Simulation summary

With r2SCAN, against HSE06's band edges, we obtain for Sn on Si's site in Si2ON2 (Cmc21) a depth of the donor charge transition level from the CBM of 6.20 eV, an acceptor ionization energy of 4.74 eV and a distance of the deepest charge transition level from the closer band edge of 1.87 eV.
With r2SCAN, against HSE06's band edges, we obtain for a substitutional Mn impurity in boron (Pnnm) a depth of the donor charge transition level from the CBM of 0.45 eV and a distance of the deepest charge transition level from the closer band edge of 0.45 eV.
Calculations on interstitial Mg in Al2CTe (I-42d) with a hydrogen-like model (on r2SCAN's band mass) (remark: a hydrogen-like estimate) yield a depth of the donor charge transition level from the CBM of 0.03 eV and a distance of the deepest charge transition level from the closer band edge of 0.10 eV.
Calculations on La incorporated on the Ba sublattice in CaAl2Si2-type BaCd2As2 with a hydrogen-like model (on r2SCAN's band mass) (remark: a hydrogen-like estimate) yield a depth of the donor charge transition level from the CBM of 0.00 eV and a distance of the deepest charge transition level from the closer band edge of 0.00 eV.